Computed values

Mg3Cd4HgSe8 [Pm] by DFT-LDA => hole mass (harmonic mean over directions) 0.253 m_e